Calculations on BaGa2O3S (space group Imm2) with DFT-r2SCAN yield a position of the strongest infrared absorption band of 668 cm⁻¹, an intensity of the strongest IR band of 644 km/mol, a ΣI_IR of 3785 km/mol and a highest polar LO phonon frequency of 809 cm⁻¹.

Calculations on Al5C3N (space group P63/mmc) with DFT-r2SCAN yield a position of the strongest infrared absorption band of 759 cm⁻¹, an intensity of the strongest IR band of 3548 km/mol, a ΣI_IR of 13581 km/mol and a highest polar LO phonon frequency of 893 cm⁻¹.

Calculations on LaZrSbO6 (space group P-31c) with DFT-r2SCAN yield a position of the strongest infrared absorption band of 415 cm⁻¹, an intensity of the strongest IR band of 2832 km/mol, a ΣI_IR of 8560 km/mol and a highest polar LO phonon frequency of 691 cm⁻¹.

Calculations on CsTi2Cl7 (space group P2/c) with r²SCAN+U+rVV10 and HSE06 yield a position of the strongest infrared absorption band of 369 cm⁻¹, an intensity of the strongest IR band of 711 km/mol, a ΣI_IR of 2251 km/mol and a highest polar LO phonon frequency of 427 cm⁻¹.